Calculated properties

compound	space group	system	theory	result
MoSi15(CN2)8N16	P1	-	r²SCAN	ΔE_f -0.70 eV/atom
ZrTaOs	Imma	(211) slab	r²SCAN	γ_surf 2.62 J/m²
alpha-LiAlO2	R-3m	-	r2SCAN+rVV10	energy separation to the next conduction band at the CBM 1.85 eV; smallest energy separation to the next band among states near the valence band maximum 0.06 eV; minimum eigenvalue of the hole effective-mass tensor 0.89 mₑ; largest principal effective mass of holes 4.11 mₑ; abs(E_v↑ − E_v↓) 0.00 eV; VB1–VB2 splitting at the VBM 0.38 eV
YPt3Al2	P63/mmc	-	r²SCAN	density ρ 11.79 g/cc; ΔE vs. competing phases -37 meV per atom; E_coh per atom 5.98 eV/atom; electronic density of states at the Fermi level N(E_F) 0.27 per eV per atom